Calculated properties

Formula; Symmetry; System; Functional; Remark; Result
gas-phase ion-pair formation e⁻ + BCl2(NEt2) → BCl2⁻ + NEt2⁺ (rearranged) + e⁻; -; -; B2GP-PLYP-D3(BJ)//ωB97X-D3(BJ); not checked against measurements; thermochemical onset at 0 K 9.19 eV
zinc-blende Ge₀.₅Si₀.₅; F-43m; Au-for-Si substitution, ordered structure, -1 charge state; DFT-r2SCAN; rough, as its electronic state depends on the k-points; Au displacement from the ideal lattice site 0.03 Å
am-InGaZnO₄; -; "Ga atom (bonded to 4 O; 3.33 Å from the defect) at an O vacancy holding two H (charge 0; as two H on metals; the missing O was bonded to 1 Ga and 3 Zn; nearest metals Zn at 1.7 Å, Zn at 1.9 Å, Zn at 2.5 Å, Ga at 3.1 Å and In at 3.4 Å)"; HSE06 on r²SCAN geometries; "such values missed their lab check; a learned potential made the glass; the sign means little, as η is near 1"; ⁷¹Ga quadrupole coupling constant (C_Q) -9.0 MHz
CH₃CH₂CH adsorbed on the Ir(211) surface; -; -; RPBE//rev-vdW-DF2; the same calculation in rev-vdW-DF2 missed its lab check; formation energy with CH₄(g) and H₂(g) as reference states 2.03 eV
an extra O atom in amorphous TaC; -; in one cell, at the most stable site, with nearby atoms Ta 2.03, Ta 2.12, Ta 2.12, Ta 2.36 Å away; DFT-r2SCAN; a learned potential made the glass; "O net atomic charge (Bader partitioning) -1.32 e; estimated partial volume per O atom 5.8 Å^3; maximum host-atom displacement d_max (found for tantalum) 0.16 Å"
wurtzite GaN; P63mc; interstitial N, net spin 1 μB at charge 0 and 0 μB at charge -1; DD-r²SCAN; such values missed their lab check; "vertical transition energy for radiative electron capture, initial charge state 0 0.09 eV; vertical optical transition energy for electron ionization at q = -1 1.57 eV; vertical photoluminescence energy for hole capture at charge -1 2.12 eV; vertical hole photoionization energy of the defect in charge state 0 3.60 eV"
bixbyite indium oxide; Ia-3; N interstitial defect, charge +3, C2 symmetry, local vibrational mode: the 2nd highest of 3, an asymmetric O-N-O stretch; PBEsol at r²SCAN's lattice; its lab check passed, but had no case like this; vibrational frequency in the harmonic approximation 1223 cm^-1
the gas-phase dissociation SiH(OMe)3⁺ → Si(OMe)3⁺ + H; -; -; ωB97M-V//ωB97X-D3(BJ); not checked against measurements; energy of dissociation at 0 K 0.37 eV
alpha-quartz silica; -; Ga-for-Si substitution next to a N-for-O substitution, charge 0, spin 1, about C1 symmetry, nucleus: O with 1 Si at 1.59 Å and 1 Ga at 1.77 Å, 2.86 Å from the atom with the most spin; DFT-HSE06; -; "Fermi contact hyperfine coupling a_iso of ¹⁷O -2.65 MHz; anisotropic ¹⁷O hyperfine coupling constant b (A∥ = a + 2b) -1.46 MHz; C_Q(¹⁷O) -4.84 MHz; asymmetry parameter of the electric-field-gradient (EFG) tensor 0.47; atomic spin population (Voronoi partitioning) 0.013 electrons; N_s↑ − N_s↓ in the atom's PAW sphere 0.001 electrons"
hexagonal cadmium sulfide; -; B interstitial defect; r²SCAN+rVV10; "the spin is unsure; a lower state may be missing"; "number of unpaired electrons per defect of charge +3 0.0; number of unpaired electrons per defect of charge +1 0.0; number of unpaired electrons per defect of charge 0 1; on-site magnetic moment of B in the 0 charge state, integrated over the PAW sphere 0.19 Bohr magnetons"
bare Si(100), with buckled dimers (p(2×2)); -; O atom (bonded to N) of intact adsorbed N2O, coverage 0.85 per nm²; HSE06 ΔSCF on r²SCAN+rVV10 geometries; "not checked against measurements; at best metastable, as a reacted form is lower; less sure, as electrons probably drifted into a level that the hole pulls down"; E_B(O 1s) − E_B(O 1s, O bonded to N in N₂O gas) -6.00 eV
perovskite SrTiO₃:Ba (3 Ba_Sr per 4 f.u.); -; lowest arrangement found, (111) film at +2% biaxial strain, space group Pm, pseudocubic axes a ≤ b ≤ c; DFT-PBEsol; "not checked against measurements; for one orientation of the dopants; the cell is polar, so this may be a frozen ferroelectric's response; omits the quantum motion that keeps real SrTiO3 non-polar; includes local shifts around the defects"; ionic contribution to the polarization based on formal charges 28.3 μC cm⁻²
initially bare α-Al2O3(0001), after replacing 2.9 O per nm² by 2 Br each; -; removal of one surface atom as AlBr3(g), 1.37 nm² cell; r²SCAN+rVV10; "not checked against measurements; a rebuilt layer, which a real surface needn't reach; an upper bound"; removal energy at the easiest site found, with any ligands taken from the surface 5.64 eV
trigonal CaAl₂Ge₂; P-3m1; r²SCAN geometry; r²SCAN + spin-orbit coupling; its Fermi surface is small, so slight doping could change this greatly; ⟨v_F⟩ 3.73 ×10⁵ m/s
Si2ON2; Cmc21; Ce on Si's site; DD-RSH-CAM; "less sure for a partly filled d or f shell; the carriers may be the host's own; a charge may not be stable; the host's gap may be too wide; not checked against measurements"; "trap level E_t − E_v (+3/+4) 0.75 eV; trap depth E_c − E_t (+3/+4) 7.35 eV; trap level E_t − E_v (+1/+3) 0.90 eV; trap depth E_c − E_t (+1/+3) 7.21 eV"
AuCu3-type LuPt₃; -; r²SCAN geometry; DFT-PBEsol; -; resistivity–mean free path product, constant-λ approximation 10.5 ×10⁻¹⁶ Ω m²
amorphous Si4O5N2; -; reaction Si-N + H2O → Si-OH + H-N of one molecule with one Si-N bond, mean over 3 typical bonds; r²SCAN+rVV10; "barely checked against measurements; a learned potential made the glass; probably about 0.2 eV too low, to judge by coupled cluster on molecules; at some sites the attacked bond doesn't fully break; at some sites a higher saddle may lie on the way; at some sites it includes the molecule's move from another atom, where it may react more easily"; E_act with respect to the molecule's most favorable state next to the bond 1.92 eV
a-In-Ga-O (cation ratio In:Ga = 3:1); -; 54 In atoms, no defects, quench #3; r²SCAN with semicore states; "such values missed their lab check, which had only other elements; a learned potential made the glass"; "overall mean magnitude of the ¹¹⁵In NMR quadrupolar coupling C_Q 232 MHz; mean absolute ¹¹⁵In quadrupolar coupling constant C_Q over the 20 sites coordinated by 5 O atoms 241 MHz; mean absolute ¹¹⁵In quadrupolar coupling constant C_Q over the 33 sites coordinated by 6 O atoms 229 MHz"
cyclo[C(CH)CCCCHCH]* + O* → cyclo[C(C)CCCCHCH]* + OH* on Ru(10-15); -; -; optB88-vdW//rev-vdW-DF2; not checked against measurements; reaction energy at infinite separation of the adsorbed species 0.44 eV
tetragonal molybdenum disilicide; I4/mmm; Ag interstitial defect; DFT-r2SCAN; -; "partial charge on silver from Bader analysis -1.86 e; μ(Ag) 0.0 Bohr magnetons; relaxation volume ΔV_rel 26.8 Å^3; nearest Ag–Si separation 2.21 Å; nearest Ag–Mo separation 2.65 Å"
amorphous oxide with a metal composition of In:Ga:Zn = 3:2:1; -; In atom (bonded to 5 O at 2.05 to 2.29 Å), no defects, quench #1; r²SCAN with semicore states; "such values missed their lab check, which had only other elements; a learned potential made the glass"; quadrupole coupling constant C_Q of ¹¹⁵In 224 MHz
cubic Mo₃Al; Pm-3n; F interstitial defect, additional low-energy F_i geometry, neighbours Al ×1 and Mo ×3, nearest pristine-lattice Al site at 1.47 Å; DFT-r2SCAN; not checked against measurements; ΔE without ZPE vs. the lowest-energy r2SCAN site (F next to 1 Al and 3 Mo) 0.08 eV
CoSi2; Fm-3m; free-standing 2.45 nm thick (111) film, 24 atomic layers, both faces Si-terminated and cut 0.77 Å above the next Co layer; DFT-r2SCAN; this method missed its lab check on elements' work functions; work function Φ 5.24 eV
pristine p(2×2)-reconstructed Ge(100) with buckled dimers; -; "Cl atom (in CH3AlCl; bonded to Al) of reacted AlMe2Cl (split into CH3AlCl (on Ge) and CH3 (on Ge)), adsorption density 0.78 nm⁻²"; r²SCAN+rVV10; other products may be lower; "length of the Cl–Al bond 2.13 Å; Δz above the uppermost heavy atom of the adsorbate-free surface 3.1 Å"
CH₃CH(a) → CH₂CH(a) + H(a) on the Si-terminated (110) face of Mo₅Si₃; -; -; rev-vdW-DF2; not checked against measurements; reaction energy at infinite separation of the adsorbed species -0.09 eV
short-circuited NbN(001)/Hf₀.₅Zr₀.₅O₂(001)/NbN(001) heterostructure with Hf₀.₅Zr₀.₅O₂ in the polar orthorhombic phase (Pca2_1); -; 8 cation planes thick, ordered alloy, rock-salt NbN strained to fit the film, abrupt single-domain model, polarization counted from cubic fluorite, at the interface that the polarization points toward; r²SCAN+rVV10; "not checked against measurements; the electrode is strained by up to 6.6%; the film became distorted at an interface"; "number of contacts per unit area between film Hf and electrode Nb atoms 13.3 per nm²; closest Hf(film)···Nb(electrode) contact 3.18 Å; mean contact distance between the film's hafnium and the electrode's niobium atoms 3.45 Å"
gaseous NiCp(NO); -; 10 Pa diluted in 100 Pa N₂; unimolecular rate theory on ωB97M-V//PBE0-D3(BJ); "this method missed its lab check on main-group rates; spin-contaminated"; "upper bound on the total one-step unimolecular decomposition rate constant, as log10(k/s⁻¹), at 100 °C -12.1; upper bound on the total one-step unimolecular decomposition rate constant, as log10(k/s⁻¹), at 200 °C -5.5; upper bound on the total one-step unimolecular decomposition rate constant, as log10(k/s⁻¹), at 300 °C -1.3; upper bound on the total one-step unimolecular decomposition rate constant, as log10(k/s⁻¹), at 400 °C 1.3; temperature at which the maximum estimate of the total one-step unimolecular dissociation rate reaches 0.01 s⁻¹ 280 °C"
Cl* adlayer on Si-terminated ZrSi₂(021) (cell axes c < a < b); -; simulation cell of 0.92 nm² in the surface plane; rev-vdW-DF2; "the surface itself rearranges; may be far too high, as forms that rebuild the surface were set aside"; "work function for an areal density of 9.8 adsorbates per nm² 5.30 eV; average net Bader charge on each adsorbate at 9.8 nm^-2 -0.70 e; work function for an areal density of 10.9 adsorbates per nm² 4.88 eV; average net Bader charge on each adsorbate at 10.9 nm^-2 -0.70 e"
substitutional Al on the Zr site with a paired O vacancy at the 180° domain boundary on the (010) plane in polar Pca2₁ ZrO₂; -; Pbca-type DW (tetragonal-mode reversal, no polar-layer shift), charge state +1, complex at (0, 0, 0) and (0.25, -0.25, -0.25) of the nonpolar parent, 3-coordinate O site, 54 Å² of DW per complex; LDA on r²SCAN+rVV10 geometries; "not checked against measurements; the defect partly reverses its neighbours; uncorrected for its images' field, which can attract the wall"; "E_bind (defect–wall, positive when attractive) -0.006 eV; absolute difference in defect energy between the two domains 0.469 eV"
amorphous oxide with a metal composition of In:Ga:Zn = 1:3:2; -; O atom (bonded to 1 In and 2 Ga at 1.79 to 2.12 Å), no defects, quench #2; HSE06 on r²SCAN geometries; "such values missed their lab check; a learned potential made the glass"; electric quadrupole coupling constant C_Q of the O-17 nucleus 5.28 MHz
gas-phase reaction SnF4(PH3) → SnF4 + PH3; -; -; ωB97M(2)//PBE0-D3(BJ); not checked against measurements; bond dissociation enthalpy, ΔH_298 52.1 kJ/mol
SrAl2Ge2; P-3m1; r2SCAN structure; DFT-PBEsol; it has a gap, or nearly one, in some functional, so may be no metal; "ρ₀λ product along a (constant mean free path approximation) 64.0 ×10⁻¹⁶ Ω m²; ρ₀λ product along c (constant mean free path approximation) 168 ×10⁻¹⁶ Ω m²; ρλ (constant λ, from direction-averaged σ) 80.6 ×10⁻¹⁶ Ω m²"